PBEsol predicts that the thallium niobium oxide TlNbO4 (P2/c) has a static dielectric constant of 27. PBEsol predicts that the cesium copper sulfide CsCuS (Cmcm) (+2.4% uniaxial deformation along [010], cell otherwise fixed) has a static dielectric constant of 8. r²SCAN gives Mg3Te2S (Cc) (under 0.5 GPa) a static dielectric constant of 7. r²SCAN predicts that CuGaSTe (I2_12_12_1) (remark: doubtful) has a static dielectric constant of 12. PBEsol gives KInS (P21/m) (+2% biaxial strain in the (001) plane) a static dielectric constant of 15. When Sr2ScSbO6 (tetragonal) is measured, the static permittivity is 12.5 (at 1 MHz). PBEsol gives Sr2ScSbO6 (C2/m) a static dielectric constant of 21. PBEsol gives Cs2Li4LaAcAs4 (C2/m) (remark: doubtful) a static dielectric constant of 21. PBEsol gives Ag2Li2ZrO4 (C2/m) a static dielectric constant of 20. r2SCAN+D3(BJ)-ATM predicts that the cesium aluminum bismuth hydride CsAlBiH (P3m1) (remark: doubtful) has a static dielectric constant of 11. r2SCAN+D3(BJ)-ATM gives the thallium titanium oxide Tl2Ti2O7 (C2/m) a static dielectric constant of 17. PBEsol gives CaZnOTe (P63mc) a static dielectric constant of 14. PBEsol+U+D3(BJ)-ATM gives the beryllium zinc sulfide BeZn2S3 (P3m1) (under 1 GPa) a static dielectric constant of 8.